Calculated properties

The (10-11) surface of Fe2(SeO3)3 (P63/m) (ending in O over Se) was studied in r²SCAN+U, where its surface energy equals 0.30 J/m2.
Mg$_{3}$ZnSe$_{4}$(211) surface (#215) (outermost layer half a plane of Mg$_{2}$Se$_{2}$, subsurface MgZnSe$_{2}$, from the bulk band edges) was studied in HSE06, where its ionization energy equals 7.27 eV.